[HSE06 hybrid DFT] (110) cubic MnTlCs₂Cl₆ surface in Fm3̄m, 11.2 Å film: work function = 5.94 eV
[BLYP] (010) orthorhombic Ag₂AsSe₃ surface in Imm2, 12.0 Å film: work function = 4.87 eV
[r2SCAN meta-GGA] (100) orthorhombic NiPt₂Ta surface in Pmmn, 6.6 Å film: work function = 4.99 eV
[r2SCAN+SOC] (0001) trigonal SnAu₂In₂ surface in P3̄m1, 12.8 Å film: work function = 4.08 eV
[HSE06 hybrid DFT] Bi₂SnHg, (112̄0)-cut slab, about 9 Å thick ({110} on the underlying cubic axes), with Mg for the outermost Hg: work function = 4.21 eV
[HSE06 hybrid DFT] (110) tetragonal RuMo₄Nb₅ surface in P4/mmm, 6.8 Å film: work function = 4.72 eV
[DFT (PBEsol)] (100) tetragonal Zn₂AuMg surface in I4̄m2, 10.1 Å film: work function = 4.19 eV
[DFT (PBEsol)] W6Ag in C2/m, (110) surface, 8.1 Å film: work function = 4.15 eV
[vdW-DF3-opt1] Zr₂C, (001)-cut slab, about 9 Å thick, with Hf for the outermost Zr: work function = 3.87 eV
[r2SCAN meta-GGA] SrCd2Ge2 in I4/mmm, (100) surface, 6.7 Å film: work function = 3.96 eV
[OFR2] YInBi2 in P4/mmm, (110) surface, 5.9 Å film: work function = 3.92 eV
[vdW-DF3-opt2] (110) cubic Zn₂NiRh surface in Fm3̄m, 4.1 Å film: work function = 4.91 eV
[AM05] (112̄0) rhombohedral In₂Mg₂Ca₂Ba surface in R3̄m, 12.7 Å film: work function = 2.52 eV
[WC] (100) orthorhombic Au₂PdTi surface in Pmmn, 9.4 Å film: work function = 4.75 eV
[r2SCAN meta-GGA] (001) tetragonal Ir₄BaSi₄ surface in I4/m, 8.2 Å film: work function = 4.39 eV
[r2SCAN meta-GGA] FeIrB in Fdd2, (010) surface, 9.7 Å film: work function = 5.22 eV
[r2SCAN+SOC] TaIr in P4/mmm, (110) surface, 6.0 Å film: work function = 4.74 eV
[HSE06 hybrid DFT] Ga₂Ni₂Sr, (101)-cut slab, about 12 Å thick (on the ordered crystal's own axes), with In for the outermost Ga: work function = 3.90 eV
[HSE06 hybrid DFT] (0001) rhombohedral Cu₃Au₂ surface in R3̄m, 3.6 Å film (remark: doubtful: the k-mesh, or the interpolation on it, may be too coarse): work function = 5.07 eV
[r2SCAN meta-GGA] (100) tetragonal Al₄RhLa₂Ge₂ surface in I4/mmm, 4.3 Å film: work function = 3.60 eV
[r2SCAN+SOC] (110) cubic PbRhZrLi surface in F4̄3m, 6.9 Å film: work function = 3.16 eV
[DFT (PBEsol)] (010) monoclinic Zr₃Fe₂Si₄ surface in C2/m, 3.9 Å film: work function = 3.75 eV
[HSE06 hybrid DFT] (101̄0) trigonal Zr₂N surface in P3̄m1, 11.3 Å film: work function = 3.06 eV
[r2SCAN+SOC] (100) monoclinic TiZr₅C₆ surface in C2/m, 13.8 Å film: work function = 3.93 eV
[DFT (PBEsol)] Y5CuIn4 in P4/mmm, (110) surface, 4.9 Å film: work function = 3.23 eV
[WC] (111) cubic Zn₂Pd₆B surface in Fm3̄m, 4.6 Å film (remark: doubtful): work function = 4.94 eV
[HSE12s] NbAsSe₅, Mo dopant on a Nb site (Mo_Nb) in a sheet, 1 in 4 (remark: doubtful): work function = 4.82 eV
[HSEsol] Ni₃Pt₃Co, (010)-cut slab, about 7 Å thick (on the ordered crystal's own axes): work function = 5.00 eV
[rev-vdW-DF2] (110) cubic NiIrTiSc surface in F4̄3m, 4.4 Å film: work function = 3.82 eV
[rMS-RPBEl] (001) tetragonal Cu₂Ge surface in P4/nmm, 11.9 Å film: work function = 4.46 eV
[optB86b-vdW] (100) tetragonal PtRh₂Ru surface in I4/mmm, 5.7 Å film: work function = 5.25 eV
[DFT (PBEsol)] (010) monoclinic SnGe₄C surface in Cm, 5.7 Å film: work function = 4.77 eV